{"compound": "NaAg₂UCl₈", "space_group": "P1̄, triclinic", "method": "r2SCAN+U shifted to the HSE06 gap", "n(589 nm) at 56° from the a axis": 1.59, "real part of the refractive index at 589 nm with the electric field 35° off the b axis": 1.90, "n(589 nm) at 36° from the a axis": 2.16}
{"compound": "V₄W₄Mo₅", "space_group": "C2/m, monoclinic", "method": "r2SCAN meta-GGA", "Re εr at 633 nm wavelength": -2.0, "absorptive part ε2 of the complex permittivity for 633 nm light": 27}
{"compound": "La₅Ir₄Sn₁₀", "space_group": "P4/mbm, tetragonal", "method": "r2SCAN meta-GGA", "bulk modulus B [GPa]": 94}
{"compound": "V6MoMn", "space_group": "P4/mmm", "method": "r2SCAN meta-GGA", "stiffness matrix element C11 [GPa]": 180, "stiffness matrix element C12 [GPa]": 162, "stiffness matrix element C13 [GPa]": 90.3, "stiffness matrix element C33 [GPa]": 278, "stiffness matrix element C44 [GPa]": 25.1, "stiffness matrix element C66 [GPa]": 88.9}
{"compound": "LaRh₃Ge₂", "space_group": "Imma, orthorhombic", "method": "r2SCAN meta-GGA", "bulk resistivity times mean free path along the axis where the product is largest [×10⁻¹⁶ Ω m²]": 72.3}
{"compound": "AgCuIn₂Te₄", "space_group": "I4̄, tetragonal", "method": "HSE06 hybrid DFT", "computed smallest valence-to-conduction band separation at the same k-point [eV]": 0.97, "computed electronic band gap Eg with SOC included [eV]": 0.71, "computed lowest direct bandgap including spin-orbit interaction [eV]": 0.71}
{"compound": "Ni3In", "space_group": "P63/mmc", "method": "r2SCAN meta-GGA", "mean Ni Bader volume [Å3]": 12.0, "mean In Bader volume [Å3]": 14.7}
{"compound": "C₁₅H₉ClO₂", "space_group": "P1̄, triclinic", "method": "r2SCAN+rVV10", "E_f [eV per atom]": -0.13}